Q: What does DFT (r2SCAN) give for SrAl2Ge2 [P-3m1]?
A: The interband ε2 (0.5 eV) is 0.57, the interband ε2 (0.75 eV) is 0.28, the interband ε2 (1 eV) is 0.68, the interband ε2 (1.25 eV) is 0.85, the interband ε2 (1.5 eV) is 4.6 and the interband ε2 (2 eV) is 9.8.

Task: estimate the DFT (r2SCAN) result for orthorhombic ordered Ga0.6Al0.4 [Fdd2, #43].
Answer: interband ε2 (0.5 eV) 268, interband ε2 (0.75 eV) 141, interband ε2 (1 eV) 90, interband ε2 (1.25 eV) 64, interband ε2 (1.5 eV) 51 and interband ε2 (2 eV) 22